Formula, Symmetry, Functional, Remark, E_form [eV per atom]
Co-Au-In-Bi compound CoAuInBi, Pmn21, PET-OMat-S (machine-learned potential), doubtful: it relaxed to a cell whose proportions differ from the given one's by over 8%, 0.12
HfZrTiSiO8, Imm2, MACE-MPA-0 (machine-learned potential), -, -3.19
ZrPtSi2, Pmc21, PBE, doubtful: it includes the strain energy of another functional's geometry, -0.58
half-Heusler YNiBi, F-43m, r2SCAN, -, -0.77